compound  case  method  remark  energy of a shear domain wall (Frenkel-Kontorova model) [eV/nm]  energy of a tensile domain wall (Frenkel-Kontorova model) [eV/nm]  width of a tensile domain wall (Frenkel-Kontorova model) [nm]
bilayer of α-In2Se3-type In2S3, top layer fourfold side down and bottom layer fourfold side up, sliding from AcBbA BcCaB to AcBbA CaAbC stacking  at -4% biaxial strain, sites lettered from the bottom, anions in capitals  r2SCAN+rVV10  not checked against measurements; a layer's own planes slip at some shifts, so it may keep its form only by symmetry  0.662  1.242  7.88